Calculated properties

GGA-PBEsol predicts that tetragonal ZrNi$_2$Cu in P4/mmm (cell parameters taken from TiNi$_2$Cu) has a resistivity–mean free path product in the basal plane of 12.54 10⁻¹⁶ Ω m² and a (ρλ)_c of 24.32 10⁻¹⁶ Ω m².